Calculated properties

Task: estimate the r2SCAN result for tetragonal Sc3Mg (No. 123).
Answer: reflectivity (450 nm) 49 %, reflectivity (550 nm) 53 %, reflectivity (633 nm) 55 % and reflectivity (650 nm) 56 %

Q: What does r2SCAN give for tetragonal LaNi2P2 (No. 139)?
A: The reflectivity (450 nm) is 43 %, the reflectivity (550 nm) is 38 %, the reflectivity (633 nm) is 50 % and the reflectivity (650 nm) is 51 %.

Task: estimate the r2SCAN result for ScCoPtSn (F-43m).
Answer: reflectivity (450 nm) 43 %, reflectivity (550 nm) 58 %, reflectivity (633 nm) 58 % and reflectivity (650 nm) 57 %

Task: estimate the r2SCAN result for rhombohedral La2Rh3Sn (No. 166).
Answer: reflectivity (450 nm) 50 %, reflectivity (550 nm) 50 %, reflectivity (633 nm) 55 % and reflectivity (650 nm) 56 %

Q: What does r2SCAN give for SrPd6Si6 (Ibam)?
A: The reflectivity (450 nm) is 50 %, the reflectivity (550 nm) is 51 %, the reflectivity (633 nm) is 52 % and the reflectivity (650 nm) is 52 %.

Q: What does r2SCAN give for orthorhombic Ti3Nb3Ge4 (No. 38)?
A: The reflectivity (450 nm) is 48 %, the reflectivity (550 nm) is 50 %, the reflectivity (633 nm) is 50 % and the reflectivity (650 nm) is 51 %.

Q: What does r2SCAN give for orthorhombic Nb2Co3Ni3 (No. 47)?
A: The reflectivity (450 nm) is 66 %, the reflectivity (550 nm) is 65 %, the reflectivity (633 nm) is 66 % and the reflectivity (650 nm) is 66 %.

Q: What does r2SCAN give for tetragonal Au2TaAl (No. 99)?
A: The reflectivity (450 nm) is 53 %, the reflectivity (550 nm) is 56 %, the reflectivity (633 nm) is 55 % and the reflectivity (650 nm) is 54 %.

Task: estimate the r2SCAN result for Ti6RuTe2 (P-62m).
Answer: reflectivity (450 nm) 53 %, reflectivity (550 nm) 52 %, reflectivity (633 nm) 57 % and reflectivity (650 nm) 58 %

Q: What does r2SCAN give for orthorhombic Rh3PtGe2 (No. 26)?
A: The reflectivity (450 nm) is 52 %, the reflectivity (550 nm) is 54 %, the reflectivity (633 nm) is 56 % and the reflectivity (650 nm) is 57 %.

Task: estimate the r2SCAN+rVV10 result for tetragonal In2GaBi (No. 123).
Answer: reflectivity (450 nm) 80 %, reflectivity (550 nm) 82 %, reflectivity (633 nm) 83 % and reflectivity (650 nm) 84 %

Q: What does r2SCAN give for trigonal RhPt2 (No. 164)?
A: The reflectivity (450 nm) is 72 %, the reflectivity (550 nm) is 76 %, the reflectivity (633 nm) is 79 % and the reflectivity (650 nm) is 80 %.

Q: What does r2SCAN+rVV10 give for rhombohedral ScHCl (No. 166)?
A: The reflectivity (450 nm) is 42 %, the reflectivity (550 nm) is 31 %, the reflectivity (633 nm) is 34 % and the reflectivity (650 nm) is 35 %.

Q: What does r2SCAN give for orthorhombic CaAuSn (No. 44)?
A: The reflectivity (450 nm) is 53 %, the reflectivity (550 nm) is 53 %, the reflectivity (633 nm) is 52 % and the reflectivity (650 nm) is 52 %.

Task: estimate the r2SCAN result for WNi (P21/m).
Answer: reflectivity (450 nm) 56 %, reflectivity (550 nm) 58 %, reflectivity (633 nm) 56 % and reflectivity (650 nm) 56 %

Task: estimate the r2SCAN result for Ba2Pd3GaSn4 (P-4m2).
Answer: reflectivity (450 nm) 40 %, reflectivity (550 nm) 57 %, reflectivity (633 nm) 66 % and reflectivity (650 nm) 67 %

Task: estimate the r2SCAN result for orthorhombic LaRh5P2 (No. 71).
Answer: reflectivity (450 nm) 53 %, reflectivity (550 nm) 55 %, reflectivity (633 nm) 56 % and reflectivity (650 nm) 56 %

Q: What does r2SCAN give for Ti3ON3 (I-43m)?
A: The reflectivity (450 nm) is 35 %, the reflectivity (550 nm) is 31 %, the reflectivity (633 nm) is 22 % and the reflectivity (650 nm) is 21 %.

Q: What does r2SCAN give for orthorhombic YTiGe4 (No. 38)?
A: The reflectivity (450 nm) is 53 %, the reflectivity (550 nm) is 53 %, the reflectivity (633 nm) is 52 % and the reflectivity (650 nm) is 52 %.

Task: estimate the r2SCAN result for tetragonal La2Pt3Zn4Ga (No. 115).
Answer: reflectivity (450 nm) 45 %, reflectivity (550 nm) 52 %, reflectivity (633 nm) 61 % and reflectivity (650 nm) 61 %

Q: What does r2SCAN give for trigonal LaY2P3 (No. 164)?
A: The reflectivity (450 nm) is 33 %, the reflectivity (550 nm) is 33 %, the reflectivity (633 nm) is 35 % and the reflectivity (650 nm) is 36 %.

Task: estimate the r2SCAN result for tetragonal Nb14AlSn (No. 123).
Answer: reflectivity (450 nm) 53 %, reflectivity (550 nm) 58 %, reflectivity (633 nm) 64 % and reflectivity (650 nm) 64 %

Q: What does r2SCAN give for Ti6Co2Pt (Immm)?
A: The reflectivity (450 nm) is 55 %, the reflectivity (550 nm) is 57 %, the reflectivity (633 nm) is 58 % and the reflectivity (650 nm) is 58 %.

Q: What does r2SCAN give for Th2CmO6 (P-3m1)?
A: The reflectivity (450 nm) is 15 %, the reflectivity (550 nm) is 15 %, the reflectivity (633 nm) is 14 % and the reflectivity (650 nm) is 15 %.